Calculated properties

DFT (PBE) predicts that the (111) face of diamond cubic elemental silicon (space group Fd-3m) (d_slab = 18.9 Å, hydrogen termination) has a distance between the film's outermost nuclei other than H of 16.53 Å and a shortest distance between two atoms other than H of 2.361 Å.

DFT (PBE) predicts that the (0001) face of 4H-germanium (d_slab = 6.7 Å, hydrogen termination) has a distance between the film's outermost nuclei other than H of 4.049 Å and a shortest distance between two atoms other than H of 2.474 Å.

DFT (PBEsol) predicts that the (010) face of SiGe (space group Cm) (d_slab = 3.9 Å, hydrogen termination) has a distance between the film's outermost nuclei other than H of 1.942 Å and a shortest distance between two atoms other than H of 2.340 Å.

DFT (r2SCAN) gives the (001) face of carbon (C) (space group Ia-3) (d_slab = 6.7 Å, hydrogen termination) a distance between the film's outermost nuclei other than H of 5.210 Å and a shortest distance between two atoms other than H of 1.444 Å.

DFT (PBE) gives the (0001) face of SnGe (space group R-3m) (d_slab = 7.2 Å, hydrogen termination) a distance between the film's outermost nuclei other than H of 4.170 Å and a shortest distance between two atoms other than H of 2.479 Å.